Simulation summary

| Crystal | Space group | Case | measured | Functional | Remark | Result |
|---|---|---|---|---|---|---|
| hexagonal KZnP | P6<sub>3</sub>/mmc | V<sub>Zn</sub><sup>0</sup> center, under -1% of biaxial strain in the (0001) plane, 24-atom cell, from the pure elements | - | vdW-DF-C09 | - | E<sub>form</sub> 2.2 eV |
| trigonal MnFeNi | P3m1 | - | - | SevenNet-l3i5 (machine-learned potential) | - | frequency of the lowest Γ-point optical mode (negative values denote imaginary frequencies) 138.8 cm^-1 |
| cubic CsKMnH<sub>6</sub> | F-43m | Cr<sub>Mn</sub> center, 1 in 4 | - | GGA-PBEsol | - | a 8.524 Å; average distance from the impurity site to the 6 nearest atoms 1.693 Å; ΔV/V (per-atom volumes) 0.122 % |
| trigonal ordered MoSSe<sub>0.5</sub>Te<sub>0.5</sub> | P3m1 | As<sub>Se</sub> center, 1 in 4 | - | PBE+D3(BJ) | - | a 3.244 Å; c-axis lattice parameter 12.58 Å; average distance from the impurity site to the 3 nearest atoms 2.538 Å; ΔV/V (per-atom volumes) -1.081 % |
| orthorhombic perovskite SrRuO<sub>3</sub> | - | (100)-oriented surface, 8.2 Å film | - | GGA-PBE | doubtful: it includes the strain energy of another functional's geometry | surface formation energy 1.0 J/m2 |
| MoWO6 | P4mm | V substituting for Mo, 1 in 4 | - | HSE03 | - | calculated largest gap near E<sub>F</sub> 0.602 eV; calculated energy gap between occupied and unoccupied states 0.000 eV; M<sub>tot</sub> per cell 0.999 Bohr magnetons; max. atomic spin moment m<sub>s</sub> 0.107 Bohr magnetons |
| ZrPCl | P3m1 | neutral Cl vacancy, under +2.4% of biaxial strain in the (0001) plane, 27-atom cell | - | PBE+D3(BJ) | doubtful | M<sub>tot</sub> per cell 0.923 Bohr magnetons |
| hexagonal TaSi<sub>2</sub> | - | (0001)-oriented surface, 4.4 Å film | - | GGA-PBE | - | density of states within about 0.2 eV of the Fermi energy 0.576 states/eV per atom |
| monoclinic H<sub>2</sub>CoO<sub>2</sub> | C2/m | Ag<sub>Co</sub> center, 1 in 6 | - | r²SCAN+rVV10 | - | a 5.597 Å; cell length b 3.211 Å; c-axis lattice parameter 4.501 Å; average distance from the impurity site to the 6 nearest atoms 2.416 Å; ΔV/V (per-atom volumes) 3.768 % |
| hexagonal La2O3 | P-3m1 | neutral Cu interstitial, 30-atom cell | - | GGA-PBEsol | doubtful | M<sub>tot</sub> per cell 0.128 Bohr magnetons; max. atomic spin moment m<sub>s</sub> 0.026 Bohr magnetons |
| Sn2SiGeO8 | Pmmm | - | - | rigid-ion Morse (force field) | - | compression modulus 251 GPa |
| Al4AsPSb2 | Pm | Sn substituting for Sb (site 2 of 2), 1 in 8 | - | GGA-PBE | doubtful: the moment doesn't fit the electron count, so bands are partly filled on this k-mesh | calculated largest gap near E<sub>F</sub> 0.291 eV; calculated energy gap between occupied and unoccupied states 0.000 eV |
| cubic Ca<sub>3</sub>PbF<sub>8</sub> | Pm-3m | Cl<sub>F</sub> center, 1 in 16 | - | MS2 | doubtful: it includes the strain energy of another functional's geometry | substitutional energy 3.2 eV |
| trigonal ordered HfS<sub>0.5</sub>SeTe<sub>0.5</sub> | P3m1 | Cl<sub>S</sub> center, 11.1% Cl | - | r²SCAN+D3(BJ) | - | a 3.755 Å; c-axis lattice parameter 12.60 Å; average distance from the impurity site to the 3 nearest atoms 2.722 Å; ΔV/V (per-atom volumes) -0.105 % |
| monoclinic ordered Ga<sub>0.8</sub>Al<sub>0.2</sub>Bi | Cm | Ge<sub>Ga</sub> center (site 1 of 2), 1 in 12 | - | GGA-PBEsol | - | density of states within about 0.4 eV of the Fermi energy 0.140 states/eV per atom |
| monoclinic Sc<sub>2</sub>AlN<sub>3</sub> | C2/m | (001)-oriented surface, 17.7 Å film | - | r²SCAN | - | conduction band minimum below the vacuum level 2.6 eV |
| orthorhombic PtNiGeSi | Pmn2<sub>1</sub> | (100)-oriented surface, 3.5 Å film | - | GGA-PBEsol | - | density of states within about 0.2 eV of the Fermi energy 0.662 states/eV per atom |
| rhombohedral ordered Sn<sub>0.25</sub>Si<sub>0.75</sub> | R3m | (11-20)-oriented surface, 8.1 Å film, hydrogen-capped | - | GGA-PBE | - | calculated band gap 1.2 eV |
| tetragonal BaSrZrSnO<sub>6</sub> | I-4 | - | - | GGA-PBEsol | - | excess enthalpy over a mechanical mixture of I4/m Sr<sub>2</sub>ZrSnO<sub>6</sub> and I4/m Ba<sub>2</sub>ZrSnO<sub>6</sub> 7.730 meV atom⁻¹ |
| orthorhombic ZrTe<sub>5</sub> | Cmcm | sheet, 2 layers | - | PBE+D3(BJ) | doubtful: the k-points may have missed a band edge, or a crossing of bands | conduction band minimum below the vacuum level 4.4 eV |
| orthorhombic CoNiGe<sub>2</sub> | Pmn2<sub>1</sub> | (010)-oriented surface, 15.8 Å film | - | GGA-PBEsol | - | mean NN distance 2.325 Å; slab thickness between the outermost nuclei 15.02 Å; minimum nearest-neighbour distance 2.302 Å |
| rhombohedral MnBi<sub>2</sub>Se<sub>2</sub>Te<sub>2</sub> | R3m | - | - | rev-vdW-DF2 | - | calculated band gap 0.5 eV |
| tetragonal CuO | P4<sub>2</sub>/mmc | - | CuO (tenorite, C2/c): density = 6.515 g/cm³ (X-ray density from cell volume, diffraction) | GGA-PBEsol | - | a 2.906 Å; c-axis lattice parameter 5.123 Å; crystal density 6.106 g/cm^3; mean NN distance 1.937 Å; minimum nearest-neighbour distance 1.937 Å |
| cubic PdCd<sub>3</sub> | Pm-3m | - | - | MACE-MPA-0 (machine-learned potential) | - | volume per atom 19 Å3/atom |